First-principles data

Q: What does HSE06 give for the (100) surface of Ca5LaN4 in C2/m (7.6 Å film)?
A: The DOS near E$_{F}$ (about ±0.2 eV) is 0.319 states/eV per atom.

Q: What does PBEsol give for a neutral interstitial hydrogen atom in cristobalite-type GeO$_{2}$ in P4$_{1}$2$_{1}$2 (supercell of 24 atoms, under germanium-rich conditions)?
A: The formation energy is 1.23 eV.

Q: What does SCAN+rVV10 give for a sheet of Pt3Sn2SeS9 in Cm (1 layer)?
A: The theoretical E$_{gap}$ is 1.28 eV.

Task: estimate the BLYP result for the (110) surface of MgSc2Zn in Fm-3m (9.7 Å film).
Answer: DOS near E$_{F}$ (about ±0.2 eV) 1.125 states/eV per atom

Task: estimate the HSE06+D3(BJ) result for an isolated sheet of gold iodide (AuI) in C2/m (4L).
Answer: theoretical E$_{gap}$ 2.21 eV

Q: What does r2SCAN+rVV10 give for an iron substitutional on indium in yttrium indium oxide (YInO$_{3}$) in P6$_{3}$cm (1/6 substitution) (remark: doubtful: it includes the strain energy of another functional's geometry)?
A: The energy of substitution is 0.47 eV.

Task: estimate the MACE-MPA-0 (machine-learned potential) result for Pb$_{6}$STe$_{4}$Se in Cm.
Answer: formation enthalpy -0.46 eV/atom

Q: What does r2SCAN give for the (100) surface of AgZn4 in C2/m (11.8 Å film)?
A: The DOS near E$_{F}$ (about ±0.2 eV) is 0.259 states/eV per atom.

Q: What does HSE06 give for the (110) surface of GaTaO4 in C2/m (3.6 Å film)?
A: The mean nearest-neighbour distance is 1.826 Å, the distance between the top and bottom atomic planes of the slab is 2.803 Å and the minimum interatomic distance is 1.785 Å.

Task: estimate the HISS result for the (110) surface of Y2CuO4 in Cmce (9.8 Å film).
Answer: ionisation energy 5.61 eV

Task: estimate the BLYP result for the Rh-Al compound Rh$_{2}$Al$_{5}$ in P6$_{3}$/mmc.
Answer: DOS near E$_{F}$ (about ±0.4 eV) 0.174 states/eV per atom

Task: estimate the LDA result for ordered Hg$_{0.2}$Zn$_{0.8}$S$_{0.2}$Te$_{0.8}$(11-20) surface in R3m (8.5-Å-thick slab).
Answer: ionisation energy 5.49 eV

Q: What does HSE06 give for the (10-10) surface plane of Sr-Rh-In-Sn compound Sr$_{3}$RhIn$_{3}$Sn$_{2}$ in P-62m (20.0-Å-thick slab) (remark: doubtful)?
A: The DOS near E$_{F}$ (about ±0.2 eV) is 0.538 states/eV per atom.

Task: estimate the HSE06 result for potassium rhenium hydride (K$_{3}$ReH$_{6}$) in Fm-3m.
Answer: net spin moment 0.20 μB per atom

Q: What does HSE06 give for a nitrogen substitutional on carbon in zirconium titanium carbide (Zr$_{2}$TiC) in P-6m2 (1/8 substitution) (remark: doubtful: it includes the strain energy of another functional's geometry)?
A: The energy of substitution is -1.77 eV.

Task: estimate the r2SCAN+rVV10 result for a neutral gold vacancy defect (site 7 of 7) in manganese gold germanide (MnAu$_{14}$Ge) in Amm2 (32-atom simulation cell).
Answer: DOS near E$_{F}$ (about ±0.4 eV) 0.336 states/eV per atom, spin polarization ratio near the Fermi energy -5.97 %, total magnetic moment per cell 8.667 Bohr magnetons and largest on-site spin moment 4.389 Bohr magnetons

Task: estimate the r2SCAN result for a neutral magnesium vacancy defect in Mg-Mn-Pd compound MgMnPd$_{6}$ in I4mm (32-atom simulation cell).
Answer: DOS near E$_{F}$ (about ±0.4 eV) 0.762 states/eV per atom, spin polarization ratio near the Fermi energy -12.24 % and largest on-site spin moment 4.307 Bohr magnetons

Task: estimate the r2SCAN result for a copper substitutional on nickel in Sc-Ru-Ni compound Sc$_{2}$RuNi in P4/mmm (1/8 substitution).
Answer: lattice constant a 3.206 Å, c-axis lattice parameter 6.242 Å, average of the 8 shortest interatomic distances from the doping site 2.784 Å and atomic volume change ΔΩ/Ω$_{0}$ 0.599 %

Q: What does PBEsol give for ordered LaP$_{0.8}$Sb$_{0.2}$ in C2/m?
A: The DOS near E$_{F}$ (about ±0.4 eV) is 0.230 states/eV per atom.

Q: What does r2SCAN give for magnesium beryllium nickel oxide (Mg$_{5}$BeNiO$_{8}$) in Immm?
A: The B$_{0}$ is 159 GPa.

Task: estimate the HSE06 result for Lu substituting for La (12-fold site) in La4O in R-3m (1 in 28).
Answer: DOS near E$_{F}$ (about ±0.4 eV) 0.882 states/eV per atom

Q: What does r2SCAN give for O substituting for N (next to 3 Ca and 3 Nb) in Ca4HfNb3N8 in R-3m (12.5% O)?
A: The DOS near E$_{F}$ (about ±0.4 eV) is 0.323 states/eV per atom.

Q: What does LDA give for Ga$_{4}$P$_{3}$Bi in P-43m?
A: The volume per atom is 22.4 Å³/atom.

Q: What does r2SCAN give for the (001) surface plane of Ru-Ni compound RuNi$_{4}$ in Immm (12.4-Å-thick slab)?
A: The surface energy per unit area is 2.43 J m-2.